Task: estimate the r2SCAN result for BaCaPt10 in Pmmm.
Answer: width of hyperbolic range 0.00 eV and mean interband ε2 from 800 to 2500 nm 49

Task: estimate the r2SCAN result for SrYMg2Au4 in No. 166.
Answer: width of hyperbolic range 0.00 eV and mean interband ε2 from 800 to 2500 nm 26

Q: What does r2SCAN give for ScIrPdGa in I-4m2?
A: The width of hyperbolic range is 0.00 eV and the mean interband ε2 from 800 to 2500 nm is 25.

Q: What does r2SCAN give for LaPtCuIn2 in No. 129?
A: The width of hyperbolic range is 0.00 eV and the mean interband ε2 from 800 to 2500 nm is 33.

Q: What does r2SCAN give for BaNiGa3 in Cmcm?
A: The width of hyperbolic range is 0.00 eV and the mean interband ε2 from 800 to 2500 nm is 44.

Task: estimate the r2SCAN+rVV10 result for La4Bi2PTe in P2/m.
Answer: width of hyperbolic range 0.00 eV and mean interband ε2 from 800 to 2500 nm 3.0

Q: What does r2SCAN give for Y2Au8Ga in No. 71?
A: The width of hyperbolic range is 0.00 eV and the mean interband ε2 from 800 to 2500 nm is 39.

Task: estimate the r2SCAN result for Sr2Pd4Sb3As in No. 115.
Answer: width of hyperbolic range 0.00 eV and mean interband ε2 from 800 to 2500 nm 39

Task: estimate the r2SCAN result for Ca5Ni3 in No. 140.
Answer: width of hyperbolic range 0.00 eV and mean interband ε2 from 800 to 2500 nm 33

Task: estimate the r2SCAN result for Y2Al2Sn in No. 127.
Answer: width of hyperbolic range 0.00 eV and mean interband ε2 from 800 to 2500 nm 45

Task: estimate the r2SCAN result for Ca2Ag2Si in No. 15.
Answer: width of hyperbolic range 0.00 eV and mean interband ε2 from 800 to 2500 nm 33

Task: estimate the r2SCAN result for Sc5Rh4Zn in No. 123.
Answer: width of hyperbolic range 0.00 eV and mean interband ε2 from 800 to 2500 nm 40

Task: estimate the r2SCAN result for Y5RuAu2 in No. 55.
Answer: width of hyperbolic range 0.00 eV and mean interband ε2 from 800 to 2500 nm 36

Task: estimate the r2SCAN result for Ca2NiZn2 in No. 12.
Answer: width of hyperbolic range 0.00 eV and mean interband ε2 from 800 to 2500 nm 36

Q: What does r2SCAN give for Sr2P3 in Pnna?
A: The width of hyperbolic range is 0.38 eV and the mean interband ε2 from 800 to 2500 nm is 5.3.

Q: What does r2SCAN give for Au6In2Sb in No. 164?
A: The width of hyperbolic range is 0.00 eV and the mean interband ε2 from 800 to 2500 nm is 42.

Q: What does r2SCAN give for Y2Pd4AlGe3 in No. 115?
A: The width of hyperbolic range is 0.00 eV and the mean interband ε2 from 800 to 2500 nm is 29.

Q: What does r2SCAN give for HfTiSi in No. 189?
A: The width of hyperbolic range is 0.00 eV and the mean interband ε2 from 800 to 2500 nm is 35.

Q: What does r2SCAN give for Pd3Sn2Ge in P21/m?
A: The width of hyperbolic range is 0.00 eV and the mean interband ε2 from 800 to 2500 nm is 45.

Task: estimate the r2SCAN result for SrRhCuSb2 in No. 129.
Answer: width of hyperbolic range 0.00 eV and mean interband ε2 from 800 to 2500 nm 24

Q: What does r2SCAN give for SrY2Mg3 in P4/mmm?
A: The width of hyperbolic range is 0.00 eV and the mean interband ε2 from 800 to 2500 nm is 28.

Task: estimate the r2SCAN result for TaNb2C3 in No. 12.
Answer: width of hyperbolic range 0.00 eV and mean interband ε2 from 800 to 2500 nm 18

Task: estimate the r2SCAN result for BaPtAl3 in No. 107.
Answer: width of hyperbolic range 0.00 eV and mean interband ε2 from 800 to 2500 nm 39

Task: estimate the r2SCAN result for Nb4W5 in No. 139.
Answer: width of hyperbolic range 0.00 eV and mean interband ε2 from 800 to 2500 nm 40

Q: What does r2SCAN give for NiCu4Zn5 in No. 123?
A: The width of hyperbolic range is 0.00 eV and the mean interband ε2 from 800 to 2500 nm is 19.

Q: What does r2SCAN give for La2PdCuGe4 in No. 38?
A: The width of hyperbolic range is 0.00 eV and the mean interband ε2 from 800 to 2500 nm is 40.

Q: What does r2SCAN give for YPdIn6 in No. 123?
A: The width of hyperbolic range is 0.00 eV and the mean interband ε2 from 800 to 2500 nm is 48.

Q: What does r2SCAN give for Y2Cu2SnSi in No. 187?
A: The width of hyperbolic range is 0.19 eV and the mean interband ε2 from 800 to 2500 nm is 30.

Q: What does r2SCAN give for BaSrAgZn in No. 38?
A: The width of hyperbolic range is 0.00 eV and the mean interband ε2 from 800 to 2500 nm is 36.

Q: What does r2SCAN give for RuRh9Pt2 in No. 123?
A: The width of hyperbolic range is 0.00 eV and the mean interband ε2 from 800 to 2500 nm is 78.

Q: What does r2SCAN give for Mg2Zn4Ga5 in No. 71?
A: The width of hyperbolic range is 0.00 eV and the mean interband ε2 from 800 to 2500 nm is 93.

Task: estimate the r2SCAN result for Ni8Si2P in No. 12.
Answer: width of hyperbolic range 0.00 eV and mean interband ε2 from 800 to 2500 nm 36